DFT results

Q: What does r2SCAN+rVV10 give for Si3H8 adsorbed on OH-terminated amorphous SiO<sub>2</sub> (4.1 OH nm⁻²) (lateral cell area: 1.45 nm²) (remark: one patch of a glass that a learned potential made; the slab has a lower form)?
A: The shortest distance from the molecule's H to the surface's H is 1.86 Å.